Calculations on the Nb<sub>La</sub> defect in cubic lanthanum oxide (Ia-3) (Wyckoff 24d, CN = 6 (O), d<sub>avg</sub> = 2.45 Å) with r²SCAN with HSE06 band edges yield a highest stable charge of 2 e.
With DD-RSH-CAM, we obtain for the Sr<sub>La</sub> defect in rhombohedral perovskite lanthanum aluminate (remark: a lower state may be missing; a further charge may be stable; this method missed its lab check) a highest stable charge of 1 e and a lowest stable charge of -1 e.
With r²SCAN with HSE06 band edges, we obtain for the Ag<sub>Ti</sub> defect in rhombohedral barium titanate (R3m) a highest stable charge of 1 e and a lowest stable charge of -3 e.
With HSE06, we obtain for Li on Cd's site in zinc-blende CdTe (F-43m) (remark: not checked against measurements) a highest stable charge of 0.00 e and a lowest stable charge of -1 e.
Calculations on the Mg<sub>Al</sub> defect in luzonite Ga<sub>0.75</sub>Al<sub>0.25</sub>As (alloy with ordered site occupancies) with DD-RSH-CAM (remark: this method missed its lab check) yield a highest stable charge of 0.00 e and a lowest stable charge of -1 e.
With DD-RSH-CAM, we obtain for B on Mg's site in Mg3CdTe4 (P-43m) (an ordered alloy) (remark: a further charge may be stable; this method missed its lab check) a highest stable charge of 1 e and a lowest stable charge of -1 e.
Calculations on the Sn<sub>P</sub> defect in ordered Ga<sub>0.75</sub>Al<sub>0.25</sub>P (P-43m) (alloy with ordered site occupancies) with r²SCAN with HSE06 band edges (remark: this method missed its lab check) yield a highest stable charge of 1 e and a lowest stable charge of -1 e.
Calculations on the Pd<sub>i</sub> defect in tantalum(V) nitride (Ta<sub>3</sub>N<sub>5</sub>) (Cmcm) with r²SCAN with HSE06 band edges (remark: a lower state may be missing; a further charge may be stable) yield a highest stable charge of 2 e and a lowest stable charge of 0.00 e.
Calculations on the Ba<sub>W</sub> defect in tungsten trioxide (WO<sub>3</sub>) (P2<sub>1</sub>/c) with HSE06 (remark: a further charge may be stable) yield a highest stable charge of 0.00 e and a lowest stable charge of -4 e.
Calculations on the Nb<sub>Sc</sub> defect in cubic scandium oxide (lattice site of multiplicity 8 and Wyckoff letter a, bonded to 6 O, bond lengths averaging 2.12 Å) with r²SCAN with HSE06 band edges yield a highest stable charge of 2 e and a lowest stable charge of -2 e.
With DD-RSH-CAM, we obtain for the Se<sub>O</sub> defect in tetragonal lead titanate (1b site, CN = 1 (Ti), d<sub>avg</sub> = 1.76 Å) (remark: a further charge may be stable) a highest stable charge of 6 e and a lowest stable charge of 0.00 e.
Calculations on the Bi<sub>Sr</sub> defect in cubic strontium titanate with DD-RSH-CAM (remark: a further charge may be stable) yield a highest stable charge of 1 e and a lowest stable charge of 0.00 e.
Calculations on the Sn<sub>Bi</sub> defect in rhombohedral bismuth telluride with r²SCAN+rVV10 with HSE06 band edges (remark: a further charge may be stable; this method missed its lab check) yield a highest stable charge of 0.00 e and a lowest stable charge of -1 e.
Calculations on vanadium replacing Ga in zinc-blende gallium antimonide with DD-RSH-CAM (remark: this method missed its lab check) yield a highest stable charge of 0.00 e and a lowest stable charge of -1 e.
Calculations on the Mn<sub>Ga</sub> defect in ordered Ga<sub>0.125</sub>Al<sub>0.875</sub>N (Cm) (alloy with ordered site occupancies) with DD-RSH-CAM (remark: a charge may not be stable; this method missed its lab check) yield a highest stable charge of 3 e.
With r²SCAN with HSE06 band edges, we obtain for the Ru<sub>i</sub> defect in zircon-type ZrSiO<sub>4</sub> (remark: a lower state may be missing; the carriers may be the host's own; a charge may not be stable) a highest stable charge of 5 e.